First-principles data

compound & space group & system & functional & remark & result \\
\hline
amorphous In-Ga-Zn oxide (In:Ga:Zn = 1:3:6) & - & Ga atom (bonded to 4 O; 3.58 Å from the defect) at interstitial H (charge -1; as a hydroxyl; nearest metals Zn at 2.5 Å, Ga at 2.5 Å, In at 2.6 Å, Zn at 2.6 Å and Zn at 2.9 Å) & DFT (r2SCAN) & such values missed their lab check; a learned potential made the glass; metals trap two of the electrons, and in HSE06 such forms are almost never as stable as charge +1; includes a lasting rearrangement of the glass & ⁷¹Ga QCC (C_Q) -11.5 MHz; quadrupole asymmetry parameter η 0.73 \\
hydroxylated cubic bixbyite In$_2$O$_3$(111) with 3.4 bridging OH groups per nm² & - & reaction O-H* + GaEt3 → O-GaEt2* + C2H6 (first ligand exchange), 1.78 nm² cell & rev-vdW-DF2//r2SCAN+rVV10 & r2SCAN+rVV10 missed its lab check on barriers & transition-state energy relative to the adsorbed state 0.80 eV; transition state energy with respect to the isolated reactants -0.46 eV; reverse barrier from the adsorbed products 1.69 eV; overall kinetic barrier for reaction and desorption (largest cumulative climb between any state and a later one) 0.80 eV \\
first-order saddle point along the gas-phase silylation pathway from Ti(CH$_3$)Cl$_3$ + Si$_2$H$_6$ to Ti(SiH$_3$)Cl$_3$ + SiH$_3$CH$_3$ & - & singlet path & ωB97X-D3(BJ) & - & imaginary-mode wavenumber (magnitude) 364 cm-1; Ti–Si distance for the extra bond between the two reactants 2.52 Å; Mayer bond index of the additional Ti–Si bond joining the two reactants 0.58; Ti–H distance for the extra bond between the two reactants 2.07 Å; Mayer bond index of the additional Ti–H bond joining the two reactants 0.21; overall charge on the first reactant's atoms by Hirshfeld (stockholder) partitioning -0.12 e \\
a free-standing (001) film of 4 cation layers cut from tetragonal (P42/nmc) Hf0.5Zr0.5O2 & - & indexed on a 3.6 × 3.6 × 5.2 Å cell, Hf and Zr in alternate planes, in-plane lattice relaxed, with areas as cut, bare & r2SCAN+rVV10 & not checked against measurements; the film left that phase as it relaxed, and what it became depends on the search & d_1,2 (cation layers numbered from the surface, mean of both surfaces) 2.453 Å; d_2,3 (cation layers numbered from the surface, mean of both surfaces) 2.766 Å \\
elementary step Al(N(CH$_3$)$_2$)3* + TaBr$_5$* → Al(N(CH$_3$)$_2$)3Br* + TaBr$_4$* over Al$_3$Ta(110) with Al termination & - & - & r2SCAN+rVV10//rev-vdW-DF2 & this method puts whole depositions too far uphill & reaction energy for separately adsorbed reactants and products -0.59 eV \\
CeO2 & Fm-3m & fluorite-type structure, in tension along [110], other stresses relaxed & DFT-PBEsol & - & true stress at 1% elongation 1.77 GPa; true stress at 2.5% elongation 4.15 GPa; true stress at 5% elongation 7.64 GPa; true stress at 7.5% elongation 10.5 GPa; true stress at 10% elongation 12.9 GPa; true stress at 12.5% elongation 14.8 GPa \\
bare (111)-oriented rhodium surface & - & C atom (bonded to H, C and N, and to Rh of the surface; one of 2 alike) of intact adsorbed pyrrole, coverage 1.01 per nm² & RPBE ΔSCF on r2SCAN+rVV10 geometries & not checked against measurements & core-level C 1s binding-energy shift (relative to C bonded to H, N and C in gaseous pyrrole, after adding the adsorbate-free surface's work function) -0.40 eV \\
Ru (0001), bare & - & tetrakis(ethylmethylamido)hafnium adsorbed on a full inhibitor layer of aniline (bound by aniline → C6H6N* + ½ H2; 1.9 per nm²), 1.57 nm² cell & r2SCAN+rVV10 & not checked against measurements & E$_{ads}$ of the molecule (negative = bound) -1.20 eV \\
a-GaZnO (Ga:Zn = 1:2) & - & Zn atom (neighbours O at 1.95, 1.98, 2.01 and 2.06 Å; H at 1.81 Å; nearest metal Ga at 2.89 Å; 1.81 Å from the defect) at interstitial H (charge 0; as H on metal; nearest metals Zn at 1.8 Å, Zn at 2.3 Å, Zn at 2.4 Å, Ga at 2.7 Å and Ga at 2.8 Å) & DFT (r2SCAN) & a learned potential made the glass; the structure isn't a minimum in HSE06; this form is never the stable one in HSE06 & integrated s spin density within the atom's PAW sphere -0.006 electrons; p component of the local spin magnetization in the PAW sphere 0.004 electrons; d-projected spin population within the atomic PAW sphere 0.047 electrons \\
adsorbed CH$_3$O on the Al/Co-terminated (110) surface of CoAl & - & 0.91 nm² cell & r2SCAN+rVV10//rev-vdW-DF2 & not checked against measurements; the surface itself rearranges; the energy of spin polarization is rev-vdW-DF2's; the program warned about an electronic state; the slab's lower magnetic state isn't used & adlayer formation energy per adsorbate at 12.1 nm⁻², from CH$_4$(g), H$_2$O(g) and H$_2$(g) 0.75 eV \\
amorphous In-Ga-Zn oxide (In:Ga:Zn = 4:2:3) & - & O atom (bonded to 2 In and 2 Zn; 3.73 Å from the defect) at interstitial H (charge +1; as a hydroxyl; nearest metals Zn at 2.3 Å, In at 2.6 Å, In at 2.6 Å, Zn at 2.6 Å and In at 3.0 Å) & HSE06 on r2SCAN geometries & such values missed their lab check; a learned potential made the glass; the structure isn't a minimum in HSE06; includes a lasting rearrangement of the glass & ¹⁷O quadrupole coupling constant (C_Q) 2.84 MHz \\
SiGe (F-43m) with Sn on 3.7% of the Si sites (8.7×10²⁰ cm⁻³) & - & ordered alloy, periodic array of neutral dopants, at the undoped r2SCAN lattice & DFT (r2SCAN) & not checked against measurements & mean linear strain ε$_{lin}$ if the fixed-cell constraint were released 0.368 %; relative change in lattice parameter per unit dopant concentration 4.23 Å^3; calculated shift in band-gap energy when only the dopants' lattice strain is included 0.017 eV \\